DFT results

Compound  System  Functional  Remark  Result
amorphous Si3N4 with 4.3 NH2 and 4.3 NH per 100 Å² of surface  reaction N-H* + MoCl5 → N-MoCl4* + HCl at a full inhibitor layer of CF3C2H4SH (bound by CF3C2H4SH + NH2* → C3H4SF3* + NH3; 3.4 per nm²), less one molecule per cell,, at a gas pressure of 10 Pa, in a 1.16 nm² simulation cell  transition-state theory on optB88-vdW//r2SCAN+rVV10  not checked against measurements; from a constrained structure, not a true saddle; its edge-sharing tetrahedra may be unusually reactive; one patch of a glass that a learned potential made; the reference layer relaxed to a lower form; the slab has a lower form; with estimated vibrations  Arrhenius parameter Ea for the rate constant from the adsorbed state at 400 °C 0.95 eV; log10(k/s⁻¹) from the adsorbed state at 400 °C 5.3; log10 of the reactive sticking probability at 400 °C -4.4
bare Ru(0001)  reaction Ta(NMe2)5 → Ta(NMe2)4* + NMe2* (Ta(NMe2)5 = pentakis(dimethylamido)tantalum), 1.01 nm² cell, gas at 10 Pa  transition-state theory on rev-vdW-DF2//r2SCAN+rVV10  this method missed its lab check on sticking probabilities; crowded by its periodic images  Arrhenius parameter Ea for the rate constant from the adsorbed state at 250 °C 0.07 eV; log10(k/s⁻¹) from the adsorbed state at 250 °C 12.0; base-10 logarithm of the reverse rate coefficient in s⁻¹ at 250 °C 2.5; log10 of the reactive sticking probability at 250 °C 0.0
bare W(110) slab  reaction HfCp(NMe2)3 → C11H22HfN3* + H* (by C-H scission; HfCp(NMe2)3 = (cyclopentadienyl)tris(dimethylamido)hafnium) at a full inhibitor layer of 3-hexyne (bound by hexyne → C6H9* + ½ H2; 3.4 per nm²), at a gas pressure of 10 Pa, in a 1.48 nm² simulation cell  transition-state theory on optB88-vdW//r2SCAN+rVV10  not checked against measurements; with estimated vibrations  Arrhenius parameter Ea for the rate constant from the adsorbed state at 250 °C 2.64 eV; log10(k/s⁻¹) from the adsorbed state at 250 °C -17.2; log10 of the reactive sticking probability at 250 °C -27.8
amorphous SiO2 with 4.1 OH per 100 Å² of surface  reaction O-H* + AlMe3 → O-AlMe2* + CH4 (AlMe3 = trimethylaluminium) at a full inhibitor layer of bis(dimethylamino)dimethylsilane (bound by SiMe2(NMe2)2 + H* → SiC4H12N* + C2H7N; 2.1 per nm²), at a gas pressure of 10 Pa, in a 1.45 nm² simulation cell  transition-state theory on r2SCAN+rVV10  not checked against measurements; one patch of a glass that a learned potential made; the slab has a lower form; with estimated vibrations  Arrhenius parameter Ea for the rate constant from the adsorbed state at 250 °C 1.28 eV; log10 of the attempt frequency for reaction from the adsorbed state in s⁻¹ at 250 °C 13.1; log10(k/s⁻¹) from the adsorbed state at 250 °C 0.8; base-10 logarithm of the reverse rate coefficient in s⁻¹ at 250 °C -4.9; log10 of the reactive sticking probability at 250 °C -6.0
amorphous HfO2 with 6.7 OH per nm²  reaction O-H* + Ru(tmm)(CO)3 → O-Ru(CO)3(tmm·H)* (Ru(tmm)(CO)3 = tricarbonyl(trimethylenemethane)ruthenium) at a full inhibitor layer of bis(dimethylamino)dimethylsilane (bound by SiMe2(NMe2)2 + H* → SiC4H12N* + C2H7N; 1.7 per nm²), less one molecule per cell,, 1.19 nm² cell, gas at 10 Pa  transition-state theory on r2SCAN+rVV10  not checked against measurements; one patch of a glass that a learned potential made; with estimated vibrations  Arrhenius parameter Ea for the rate constant from the adsorbed state at 250 °C 1.64 eV; log10 of the attempt frequency for reaction from the adsorbed state in s⁻¹ at 250 °C 11.6; log10(k/s⁻¹) from the adsorbed state at 250 °C -4.1; base-10 logarithm of the reverse rate coefficient in s⁻¹ at 250 °C 2.1; log₁₀ of the forward reaction rate per surface site (s⁻¹) at 250 °C, back reaction ignored -8.3
amorphous Al2O3 with 7.2 OH per 100 Å² of surface  reaction O-H* + TiCl4 → O-TiCl3* + HCl, at a gas pressure of 10 Pa, in a 1.11 nm² simulation cell  transition-state theory on HSE06-D3(BJ)//r2SCAN+rVV10  r2SCAN+rVV10 missed its lab check on sticking probabilities; one patch of a glass that a learned potential made; other bonds change too; the slab has a lower form; with estimated vibrations  Arrhenius parameter Ea for the rate constant from the adsorbed state at 250 °C 0.40 eV; log10(k/s⁻¹) from the adsorbed state at 250 °C 8.2; base-10 logarithm of the reverse rate coefficient in s⁻¹ at 250 °C 10.3; log10 of the reactive sticking probability at 250 °C 0.0